Computed values

Q: What does HSE06 give for Pt2GeSn [Fdd2]?
A: The average DOS within approximately ±0.4 eV of the Fermi level is 0.319 states/eV per atom.

Task: estimate the r2SCAN result for Mo1 N3 Ta1 W1 [R3, no. 146].
Answer: average DOS within approximately ±0.4 eV of the Fermi level 0.411 states/eV per atom

Task: estimate the r²SCAN+SOC result for Sc4AsTeSe3 [P1] (P1 order).
Answer: average DOS within approximately ±0.4 eV of the Fermi level 0.352 states/eV per atom

Task: estimate the r2SCAN result for Co7 Fe1 Sn1 Ta3 [R3m, no. 160] (P = 12 GPa).
Answer: average DOS within approximately ±0.4 eV of the Fermi level 0.985 states/eV per atom, electron spin polarization in an energy window around E_F -21.85 % and maximum local spin moment 2.116 μB

Q: What does LDA give for Ga1 In2 Mg1 Sn2 [Ibam, no. 72] (remark: doubtful)?
A: The average DOS within approximately ±0.4 eV of the Fermi level is 0.393 states/eV per atom.

Q: What does HSE06 give for B2 La2 N2 Pd1 Rh1 [C2, no. 5]?
A: The average DOS within approximately ±0.4 eV of the Fermi level is 0.235 states/eV per atom.

Q: What does HSE06 give for NbMoSiC3 [P3m1] (P3m1 order with 21% unlike pairs) (remark: doubtful: a label or description may not fit the structure that was computed)?
A: The average DOS within approximately ±0.4 eV of the Fermi level is 0.340 states/eV per atom.

Q: What does GAM give for Ta4RuCo7 [P2/m] (+2.4% biaxial strain in the (001) plane, other dimensions held)?
A: The average DOS within approximately ±0.4 eV of the Fermi level is 1.452 states/eV per atom, the electron spin polarization in an energy window around E_F is -23.68 % and the maximum local spin moment is 1.500 μB.

Task: estimate the r2SCAN result for Mo1 Si8 W3 [Cmmm, no. 65] (+2.4% (010) biaxial strain).
Answer: average DOS within approximately ±0.4 eV of the Fermi level 0.113 states/eV per atom, total energy per atom referenced to zero strain 23.95 meV/atom and average in-plane stress (tensile positive) 11.45 GPa

Task: estimate the HSE06 result for Ge3 Nb5 [I4/mcm, no. 140] (P = 5 GPa).
Answer: average DOS within approximately ±0.4 eV of the Fermi level 0.337 states/eV per atom

Q: What does WC give for Ba2 Nb5 O9 [P4/mmm, no. 123] (+1% (001) biaxial strain)?
A: The average DOS within approximately ±0.4 eV of the Fermi level is 0.211 states/eV per atom.

Q: What does TM give for Al1 Ga1 In2 Ni12 [I4/mmm, no. 139]?
A: The average DOS within approximately ±0.4 eV of the Fermi level is 0.819 states/eV per atom, the electron spin polarization in an energy window around E_F is -36.18 % and the maximum local spin moment is 0.393 μB.

Task: estimate the rVV10 result for C₁₆H₈Br₈GaS₄Se₈ [C2/c, no. 15] (-0.5% [001] uniaxial strain).
Answer: average DOS within approximately ±0.4 eV of the Fermi level 0.073 states/eV per atom

Task: estimate the MS0 result for O10 Ru9 [P1̄, no. 2].
Answer: average DOS within approximately ±0.4 eV of the Fermi level 0.556 states/eV per atom

Task: estimate the optB86b-vdW result for B8 Nb1 V7 [C2, no. 5].
Answer: average DOS within approximately ±0.4 eV of the Fermi level 0.366 states/eV per atom

Q: What does WC give for Nb3 Ta8 [C2/m, no. 12] (P = 3 GPa)?
A: The average DOS within approximately ±0.4 eV of the Fermi level is 1.345 states/eV per atom.